LiNbO3-type zinc metagermanate (space group R3c) | GGA-PBEsol | cell volume per atom: 9.6 Å^3/atom
ordered In0.4Al0.6P0.4As0.6 (space group R3m), -1.5% biaxial strain in the (11-20) plane | RPBE | cell volume per atom: 25.0 Å^3/atom
Ta5NbN6 (space group P-6), +2.4% uniaxial strain along [11-20] | GGA-PBEsol | cell volume per atom: 11.4 Å^3/atom
InBNP (space group P-6m2) | DFT-LDA | cell volume per atom: 16.4 Å^3/atom
In3Ga3AlSb7 (space group R3m) | PET-MAD-S 1.6+D3(BJ) (machine-learned potential) | cell volume per atom: 31.1 Å^3/atom
NbMo2CrN4 (space group P2/m) | PET-OMat-S (machine-learned potential) | cell volume per atom: 9.9 Å^3/atom
Ca3Au8 (space group Im-3m), at 1.5 GPa | r²SCAN | cell volume per atom: 21.9 Å^3/atom
nickel orthogermanate (space group Fd-3m), +1.6% biaxial strain in the (001) plane | GGA-PBEsol | cell volume per atom: 10.0 Å^3/atom